compound, system, functional, remark, adsorption energy of the pre-reaction complex (negative if exothermic) [eV], ΔE_rxn with reactants and products at infinite separation [eV], energy of the adsorbed products relative to the separated reactants [eV], desorption energy E_des of the volatile product [eV]
hydroxylated (0001) surface of α-quartz SiO₂ with 9.7 geminal Si-OH groups per nm², "etch step (*O)Si(OH)3 + H3PO4(g) → *OH + Si(OH)3(OPO(OH)2)(g) (H3PO4 breaking the last Si-O back bond; once the site has reacted with 1 H2O), simulation cell of 1.44 nm²", rev-vdW-DF2//r²SCAN+rVV10, not checked against measurements, -1.13, 0.50, -0.85, 1.35
(111)-oriented silicon in which every top surface atom carries one H atom, "etch step (*Si)GeH2F + H2O(g) → *SiH + GeH2F(OH)(g) (H2O breaking the last Ge-Si back bond), simulation cell of 1.15 nm²", HSE06-D3(BJ)//r²SCAN+rVV10 with a CCSD(T) cluster correction, not checked against measurements, -0.26, 0.16, -0.06, 0.22